Computed values

According to RPBE on r²SCAN+rVV10 geometries, a polar o-phase (Pca21) Hf₀.₅Zr₀.₅O₂ (111) layer between two grounded Ir (111) contacts (6 cation planes thick, ordered alloy, fcc Ir strained to fit the film, abrupt single-domain model, polarization counted from cubic fluorite, with 1/2 O removed and 1/2 N added for each outermost cation at its top interface) (remark: not checked against measurements) has a difference between the polarities in the two interfaces' mean electron barrier (polarized up minus down) of -0.20 eV and an energy difference between the polarities (polarized up minus down) of 0.04 J/m².

At the r²SCAN+rVV10 level, a shorted FeCAP made of (001)-oriented Pca21 Hf₀.₅Zr₀.₅O₂ and (111)-oriented, titanium-terminated TiN electrodes (8 cation planes thick, ordered alloy, rock-salt TiN strained to fit the film, abrupt single-domain model, polarization counted from cubic fluorite, with 1/2 O removed and 1/2 N added for each outermost cation at its top interface) (remark: not checked against measurements) shows a difference between the polarities in the two interfaces' mean electron barrier (polarized up minus down) of 0.00 eV, an energy difference between the polarities (polarized up minus down) of -0.13 J/m² and a voltage on the top electrode that makes both polarities equally stable (to first order) of 0.14 V.

According to TASK on r²SCAN+rVV10 geometries, a short-circuited Al(001)/PbZr₀.₅Ti₀.₅O₃(001)/Al(001) capacitor with a tetragonal P4mm film (16 cation planes thick, ending in (Zr,Ti)O2 below and PbO above, ordered alloy, fcc Al strained to fit the film, abrupt single-domain model) (remark: not checked against measurements; an electrode reconstructed; carriers spilled into the film in r2SCAN+rVV10, so barriers and fields reflect a pinned band edge, not the interface) has a difference between the polarities in the two interfaces' mean electron barrier (polarized up minus down) of -0.78 eV.

According to LDA on r²SCAN+rVV10 geometries, a ferroelectric Pca2_1 Hf₀.₅Zr₀.₅O₂(001) film sandwiched between W(110) electrodes under short-circuit conditions (8 cation planes thick, ordered alloy, bcc W strained to fit the film, single domain, polarization counted from cubic fluorite, with Si in place of all the outermost cations at its top interface) (remark: not checked against measurements; an interface reacted) has a difference between the polarities in the two interfaces' mean electron barrier (polarized up minus down) of -0.51 eV.

According to PBEsol on r²SCAN+rVV10 geometries, a metal–ferroelectric–metal stack (P4mm KNbO₃ (001) film, RuAl (001) electrodes with Ru termination, short-circuited) (16 cation planes thick, ending in NbO₂ below and KO above, CsCl-type RuAl strained to fit the film, abrupt single-domain model) (remark: not checked against measurements; the electrode is strained by up to 5.8%; sensitive to the k-mesh; carriers spilled into the film in r2SCAN+rVV10, so barriers and fields reflect a pinned band edge, not the interface) has a difference between the polarities in the two interfaces' mean electron barrier (polarized up minus down) of 0.18 eV.

At the PBEsol on r²SCAN+rVV10 geometries level, a shorted capacitor of polar (Pca21) Hf0.5Zr0.5O2 (001) between O-ended RuO2(100) electrodes (8 cation planes thick, ordered alloy, rutile RuO2 strained to fit the film, abrupt single-domain model, polarization counted from cubic fluorite, with 1 O removed for each outermost cation at its top interface) (remark: not checked against measurements; an electrode reconstructed; sensitive to spin) shows a difference between the polarities in the two interfaces' mean electron barrier (polarized up minus down) of 0.85 eV.

According to r²SCAN+rVV10, a shorted capacitor of polar (Pca21) Hf0.5Zr0.5O2 (111) between Pt(111) electrodes (6 cation planes thick, ordered alloy, fcc Pt strained to fit the film, abrupt single-domain model, polarization counted from cubic fluorite, with 1/2 O removed for each outermost cation at its top interface) (remark: not checked against measurements; an electrode reconstructed) has a difference between the polarities in the two interfaces' mean electron barrier (polarized up minus down) of 0.06 eV, an energy difference between the polarities (polarized up minus down) of 0.01 J/m² and a voltage on the top electrode that makes both polarities equally stable (to first order) of -0.01 V.

At the LDA on r²SCAN+rVV10 geometries level, a shorted FeCAP made of (001)-oriented Pca21 Hf₀.₅Zr₀.₅O₂ and (111)-oriented, tantalum-terminated TaN electrodes (8 cation planes thick, ordered alloy, rock-salt TaN strained to fit the film, abrupt single-domain model, polarization counted from cubic fluorite, with 1 O removed for each outermost cation at its top interface) (remark: not checked against measurements; an electrode reconstructed) shows a difference between the polarities in the two interfaces' mean electron barrier (polarized up minus down) of -0.82 eV and an energy difference between the polarities (polarized up minus down) of 0.13 J/m².

According to TASK on r²SCAN+rVV10 geometries, a ferroelectric Pca2_1 HfO₂(001) film sandwiched between Mo(110) electrodes under short-circuit conditions (8 cation planes thick, bcc Mo strained to fit the film, abrupt single-domain model, polarization counted from cubic fluorite, with 1/2 O removed for each outermost cation at its top interface) (remark: not checked against measurements) has a difference between the polarities in the two interfaces' mean electron barrier (polarized up minus down) of -0.81 eV.

According to r²SCAN+rVV10, a shorted MFM stack of RuAl(110)/o-Hf₀.₅Zr₀.₅O₂(001) (Pca21)/RuAl(110) (8 cation planes thick, ordered alloy, CsCl-type RuAl strained to fit the film, abrupt single-domain model, polarization counted from cubic fluorite, with 1/2 O added for each outermost cation at its top interface) (remark: not checked against measurements) has a difference between the polarities in the two interfaces' mean electron barrier (polarized up minus down) of -0.05 eV, an energy difference between the polarities (polarized up minus down) of -0.24 J/m² and a voltage on the top electrode that makes both polarities equally stable (to first order) of 0.22 V.

According to RPBE on r²SCAN+rVV10 geometries, the Mo(110)/w-Al₀.₆₇Sc₀.₃₃N(0001)/Mo(110) capacitor in short circuit (8 cation planes thick, ordered alloy with zigzag chains of the rarer cation, bcc Mo strained to fit the film, single domain, with Mg in place of all the outermost cations at its top interface) (remark: not checked against measurements; an interface reacted) has a difference between the polarities in the two interfaces' mean electron barrier (polarized up minus down) of -0.52 eV and an energy difference between the polarities (polarized up minus down) of 0.82 J/m².